Computed values

| Compound | Method | Remark | ΔG of adsorption at 200 °C and a pressure of 10 Pa, harmonic adsorbate model [eV] | ΔG of adsorption at 300 °C and a pressure of 10 Pa, harmonic adsorbate model [eV] | ΔG of adsorption at 400 °C and a pressure of 10 Pa, harmonic adsorbate model [eV] |
|---|---|---|---|---|---|
| Zn(C2H5)2 adsorbed on Mo(110) | rev-vdW-DF2 | this method missed its lab check on binding energies; some starts fell apart, so it may be short-lived | -0.46 | -0.20 | 0.05 |
| Ru(EtCp)2 adsorbed on Ru(10-11) | optB88-vdW//rev-vdW-DF2 | the same calculation in rev-vdW-DF2 missed its lab check on binding energies | -0.32 | -0.04 | 0.24 |
| Si-terminated MoSi2(10-11) slab (hexagonal bulk structure) with SiBr2I2 adsorbed | r2SCAN+rVV10//rev-vdW-DF2 | the same calculation in rev-vdW-DF2 missed its lab check on binding energies | 0.69 | 0.97 | 1.24 |
| AlH(CH3)I adsorbed on Al/Sc-terminated Al3Sc(111) | r2SCAN+rVV10//rev-vdW-DF2 | the same calculation in rev-vdW-DF2 missed its lab check on binding energies; some starts fell apart, so it may be short-lived | -0.73 | -0.46 | -0.20 |